Formula; Symmetry; Functional; Volume per atom [Å³/atom]
Al8Mg3Si3P14; P1, #1; DFT (PBEsol); 21
Au15Cu30Na6K8; P4/mmm, #123; r2SCAN meta-GGA; 18
Be2GeS4; I-4, #82; r2SCAN meta-GGA; 17
TiBeO3; R-3c, #167; r2SCAN+rVV10; 9